Computed values

Crystal; Space group; Theory; ΔE_mix vs. I-4 CdZnGe2As4 and I-4 CdZnPb2As4 [meV/atom]
CdZnPbGeAs4; I-4; GGA-PBEsol; 14.26